DFT results

[B2GP-PLYP-D3(BJ)//ωB97X-D3(BJ)] O atom loss from gaseous (COF)₂ to form CFCFO, parent molecule: oxalyl fluoride (remark: not checked against measurements; a ground state's spin is unsure): bond dissociation energy at 0 K = 7.70 eV
[CCSD(T)//ωB97X-D3(BJ)] H atom loss from gaseous CHF₂O to form COF₂, parent molecule: difluoromethoxy radical (remark: not checked against measurements): bond dissociation energy at 0 K = 0.15 eV
[r²SCAN-D4//ωB97X-D3(BJ)] F atom loss from gaseous NbF₂Cl₂ to form NbFCl₂ (remark: not checked against measurements): bond dissociation energy at 0 K = 5.69 eV
[B2GP-PLYP-D3(BJ)//ωB97X-D3(BJ)] the gas-phase dissociation HfCp2Me → HfCp2 + CH3 (remark: not checked against measurements; a ground state's spin is unsure): bond dissociation energy at 0 K = 3.21 eV